Computed values

Hg1 Se4 Si1 Tl2 (space group #121), CB electrons; HSE06+SOC; Seebeck coefficient at 600 K (doping 1e+18 per cm³) -521 μV/K; Seebeck coefficient at 600 K (doping 1e+19 per cm³) -326 μV/K; Seebeck coefficient at 600 K (doping 1e+20 per cm³) -153 μV/K
BaF4 (space group P21/m); r2SCAN; mean on site force constant (Ba) 79 N/m; mean on site force constant (F) 85 N/m
ordered MgTe<sub>0.75</sub>Se<sub>0.25</sub> (space group #115), p-type transport; PBEsol on HSE06 bands+SOC; density of states mass of all valleys at 300 K 0.83 m_e; effective density of states at 300 K 1.9 ×10¹⁹ per cm³; modelled Seebeck coefficient at 1e18 per cm3 at 300 K 430 μV/K; modelled highest power factor at 300 K 3.3 μW/(cm K²); electronic permittivity 4.80; static permittivity 7.3
SrCaGeS4 (space group P21/m), electrons; r²SCAN+SOC; Seebeck coefficient at 600 K (doping 1e+18 per cm³) -641 μV/K; Seebeck coefficient at 600 K (doping 1e+19 per cm³) -444 μV/K; Seebeck coefficient at 600 K (doping 1e+20 per cm³) -260 μV/K; Seebeck coefficient at 600 K (doping 1e+21 per cm³) -116 μV/K
La5Gd3O12 (space group P1); r²SCAN and HSE06 (remark: signs depend on the cell's orientation); piezoelectric strain coefficient (d11) -0.6 pC/N; piezoelectric strain coefficient (d12) 0.1 pC/N; piezoelectric strain coefficient (d13) 0.0 pC/N; piezoelectric strain coefficient (d14) -0.1 pC/N; piezoelectric strain coefficient (d15) -0.1 pC/N; piezoelectric strain coefficient (d16) -0.2 pC/N
Cu1 O8 S2 Zn1 (space group #14), 300 K; r2SCAN; median free path (heat carriers) 11 nm; median speed (heat carriers) 2.6 km/s; median lifetime (heat carriers) 4.3 ps
Al1 Mg1 O5 P1 (space group #14), p-type transport; r²SCAN+SOC (remark: The holes are so heavy that they may hop rather than move in bands, which the calculation assumes); Seebeck coefficient at 900 K (doping 1e+18 per cm³) 842 μV/K; Seebeck coefficient at 900 K (doping 1e+19 per cm³) 644 μV/K; Seebeck coefficient at 900 K (doping 1e+20 per cm³) 445 μV/K; Seebeck coefficient at 900 K (doping 1e+21 per cm³) 248 μV/K
La2O2(O2) (space group C2/m); r2SCAN; highest polar longitudinal frequency 537 cm-1
Fe1 Mg5 O6 (space group #12); r²SCAN+U (remark: has imaginary modes; without LO-TO splitting); top optical phonon 576 cm-1
rock-salt InN (space group Fm-3m); r2SCAN; energy above hull 169 meV/atom; cohesive energy 3.52 eV/atom; density 8.48 g/cm³; vs lab value: InN (wurtzite, P63mc): cohesive energy 175 kcal/mol, density 6.88 g/cm³ (300 K)
Ca4 Se5 Sn1 (space group #12), p-type transport; HSE06+SOC; Seebeck coefficient at 900 K (doping 1e+18 per cm³) 721 μV/K; Seebeck coefficient at 900 K (doping 1e+19 per cm³) 523 μV/K; Seebeck coefficient at 900 K (doping 1e+20 per cm³) 325 μV/K; Seebeck coefficient at 900 K (doping 1e+21 per cm³) 131 μV/K
Cd3Se2S (space group Cc); HSE06+SOC; undoped conductivity over relaxation time (best conducting, 900 K) 0.00026 ×10¹⁸ per Ω m s; undoped conductivity over relaxation time (second, 900 K) 0.00025 ×10¹⁸ per Ω m s; undoped conductivity over relaxation time (third, 900 K) 0.00025 ×10¹⁸ per Ω m s
Cu1 Mg2 O8 V2 (space group #14); r²SCAN and HSE06; electronic permittivity 3.87; ionic permittivity 5.21; refractive index 1.97; birefringence 0.100; reflectance below the gap 0.106; electronic polarisability 16.8 Å³ per formula unit
rubidium hexatitanate (space group #12); r2SCAN; highest polar longitudinal frequency 934 cm-1
Cu1 Nd1 O8 W2 (space group #2); r²SCAN+SOC (remark: The undoped crystal's own electrons and holes change the coefficient by 10 μV/K or more up to 10¹⁸ per cm³ at 900 K, and the second set's often at heavier doping and lower temperature too. Those values hang on the gap, and on giving electrons and holes the same relaxation time. r2SCAN usually makes a gap too narrow. In the DFT code and without spin-orbit coupling, HSE06 gives these bands a gap of 2.52 eV); undoped Seebeck coefficient with scattering by density of states (900 K) -710 μV/K
Ga2 P2 Sr1 (space group #166); r2SCAN; rms displacement at 298 K (Sr, c) 0.099 Å; rms displacement at 298 K (Sr, perpendicular to c) 0.085 Å; rms displacement at 298 K (Ga, c) 0.083 Å; rms displacement at 298 K (Ga, perpendicular to c) 0.090 Å; rms displacement at 298 K (P, c) 0.086 Å; rms displacement at 298 K (P, perpendicular to c) 0.078 Å
lanthanum oxyselenide (space group #194), 300 K; r2SCAN; cubic forces at classical thermal displacements percent of harmonic 15; four phonon percent of heat carrying phonons scattering 5; tunnelling percent of conductivity 2
Tl3SbS4 (space group P-1); r²SCAN+rVV10; spontaneous polarisation 0.0 μC/cm²
F5 O2 Pb2 V1 (space group #2), CB electrons; r²SCAN+SOC (remark: The electrons are so heavy that they may hop rather than move in bands, which the calculation assumes); Seebeck coefficient at 300 K (doping 1e+18 per cm³) -704 μV/K; Seebeck coefficient at 300 K (doping 1e+19 per cm³) -506 μV/K; Seebeck coefficient at 300 K (doping 1e+20 per cm³) -308 μV/K; Seebeck coefficient at 300 K (doping 1e+21 per cm³) -116 μV/K
zircon-type tantalum borate, 300 K; r2SCAN; frequency below which heat is carried (50%) 96 cm-1; frequency below which heat is carried (90%) 231 cm-1
lithium perchlorate (space group #62), CB electrons; r²SCAN+SOC; Seebeck coefficient at 600 K (doping 1e+18 per cm³) -567 μV/K; Seebeck coefficient at 600 K (doping 1e+19 per cm³) -370 μV/K; Seebeck coefficient at 600 K (doping 1e+20 per cm³) -184 μV/K; Seebeck coefficient at 600 K (doping 1e+21 per cm³) -62 μV/K
MnCr2GeSe6 (space group R3); r²SCAN+U and HSE06 (remark: signs depend on the cell's orientation); piezoelectric stress coefficient (e11) -0.20 C/m²; piezoelectric stress coefficient (e14) -0.08 C/m²; piezoelectric stress coefficient (e15) -0.20 C/m²; piezoelectric stress coefficient (e22) -0.13 C/m²; piezoelectric stress coefficient (e31) 0.06 C/m²; piezoelectric stress coefficient (e33) 0.04 C/m²
Cr2 O6 Pd1 (space group #58), 600 K; r²SCAN+U; lattice thermal conductivity (a) 8.1 W/(m K); lattice thermal conductivity (b) 16 W/(m K); lattice thermal conductivity (c) 14 W/(m K)
Mg2Mn2Ta2O9 (space group P-3c1); HSE06; electronic permittivity 3.93; refractive index 1.98; birefringence 0.011; reflectance below the gap 0.109; electronic polarisability 20.0 Å³ per formula unit